Computed values

- Al(CH3CH(CH2)CH3)F2 adsorbed on Al-terminated Ni2Al3(10-11): rev-vdW-DF2 (remark: this method missed its lab check on binding energies) harmonic free energy of adsorption at 10 Pa and 200 °C -1.03 eV, harmonic free energy of adsorption at 10 Pa and 300 °C -0.75 eV, harmonic free energy of adsorption at 10 Pa and 400 °C -0.47 eV
- Al(CH3CH(CH2)CH3)2(Me-amd) adsorbed on Al/Cu-terminated η2-CuAl(001) (axes b < c < a), Me-amd: N,N'-dimethylacetamidinate: rev-vdW-DF2 (remark: this method missed its lab check on binding energies; some starts fell apart, so it may be short-lived) harmonic free energy of adsorption at 10 Pa and 200 °C -0.25 eV, harmonic free energy of adsorption at 10 Pa and 300 °C 0.12 eV, harmonic free energy of adsorption at 10 Pa and 400 °C 0.49 eV
- adsorbed Si(CH3)3(OH) on W(110): r2SCAN+rVV10//rev-vdW-DF2 (remark: the same calculation in rev-vdW-DF2 missed its lab check on binding energies) harmonic free energy of adsorption at 10 Pa and 200 °C 0.04 eV, harmonic free energy of adsorption at 10 Pa and 300 °C 0.30 eV, harmonic free energy of adsorption at 10 Pa and 400 °C 0.55 eV
- CH2C(OH)CHCO adsorbed on Rh(100): optB88-vdW//rev-vdW-DF2 (remark: the same calculation in rev-vdW-DF2 missed its lab check on binding energies) harmonic free energy of adsorption at 10 Pa and 200 °C -1.83 eV, harmonic free energy of adsorption at 10 Pa and 300 °C -1.51 eV, harmonic free energy of adsorption at 10 Pa and 400 °C -1.19 eV
- SiBrI3 adsorbed on the (110) facet of Mo5Si3 with Si as the terminating layer: optB88-vdW//rev-vdW-DF2 (remark: the same calculation in rev-vdW-DF2 missed its lab check on binding energies) harmonic free energy of adsorption at 10 Pa and 200 °C -1.15 eV, harmonic free energy of adsorption at 10 Pa and 300 °C -0.87 eV, harmonic free energy of adsorption at 10 Pa and 400 °C -0.60 eV
- SiCl2(ads) on HfSi(210) (Si-term., b < c < a): r2SCAN+rVV10//rev-vdW-DF2 (remark: the same calculation in rev-vdW-DF2 missed its lab check on binding energies) harmonic free energy of adsorption at 10 Pa and 200 °C -1.55 eV, harmonic free energy of adsorption at 10 Pa and 300 °C -1.29 eV, harmonic free energy of adsorption at 10 Pa and 400 °C -1.04 eV
- TiF3 adsorbed on Si/Ti-terminated Ti5Si3(0001): RPBE//rev-vdW-DF2 (remark: the same calculation in rev-vdW-DF2 missed its lab check on binding energies; the program warned about an electronic state) harmonic free energy of adsorption at 10 Pa and 200 °C -1.03 eV, harmonic free energy of adsorption at 10 Pa and 300 °C -0.75 eV, harmonic free energy of adsorption at 10 Pa and 400 °C -0.47 eV
- SiF3N(CH3)2* on the Ni-terminated δ-Ni2Si(100) surface (axes b < a < c): optB88-vdW//rev-vdW-DF2 (remark: the same calculation in rev-vdW-DF2 missed its lab check on binding energies) harmonic free energy of adsorption at 10 Pa and 200 °C 0.20 eV
- CH3C(CH3)C(CH3)CH3 on the mixed aluminum/ruthenium-terminated RuAl (110) surface: r2SCAN+rVV10//rev-vdW-DF2 (remark: the same calculation in rev-vdW-DF2 missed its lab check on binding energies; the slab's lower magnetic state isn't used) harmonic free energy of adsorption at 10 Pa and 200 °C 0.07 eV, harmonic free energy of adsorption at 10 Pa and 300 °C 0.37 eV, harmonic free energy of adsorption at 10 Pa and 400 °C 0.67 eV
- Al(iPr2AMD)(CH3)2 adsorbed on CoAl(110) with mixed Al–Co termination, iPr-amd: N,N'-diisopropylacetamidinate: r2SCAN+rVV10//rev-vdW-DF2 (remark: the same calculation in rev-vdW-DF2 missed its lab check on binding energies; the slab's lower magnetic state isn't used) harmonic free energy of adsorption at 10 Pa and 200 °C 0.08 eV
- CH3 adsorbed on the (100) facet of NiAl with Al as the terminating layer: optB88-vdW//rev-vdW-DF2 (remark: the same calculation in rev-vdW-DF2 missed its lab check on binding energies) harmonic free energy of adsorption at 10 Pa and 200 °C -1.56 eV, harmonic free energy of adsorption at 10 Pa and 300 °C -1.33 eV, harmonic free energy of adsorption at 10 Pa and 400 °C -1.11 eV
- AlH2Cl adsorbed on Al/Cu-terminated θ-CuAl2 (101) slab: r2SCAN+rVV10//rev-vdW-DF2 (remark: the same calculation in rev-vdW-DF2 missed its lab check on binding energies) harmonic free energy of adsorption at 10 Pa and 200 °C -0.46 eV, harmonic free energy of adsorption at 10 Pa and 300 °C -0.21 eV, harmonic free energy of adsorption at 10 Pa and 400 °C 0.04 eV